Simulation summary

formula & case & functional & remark & standard deviation of the full EPR spectrum due to In, Ga and H hyperfine splittings [mT] & overall ESR hyperfine broadening from In, Ga and H nuclei (standard deviation σ, single dominant nucleus excluded) [mT] & spin participation ratio (as a fraction of a cell of about 180 atoms) \\
\hline
amorphous form of Ga$_2$O$_3$ & interstitial H (charge 0; as unbonded H; nearest metals Ga at 2.4 Å, Ga at 2.4 Å, Ga at 2.5 Å, Ga at 2.7 Å and Ga at 3.0 Å) & HSE06 on r2SCAN geometries & not checked against measurements; a learned potential made the glass; this form is never the stable one in HSE06 & 23.8 & 3.5 & 0.015 \\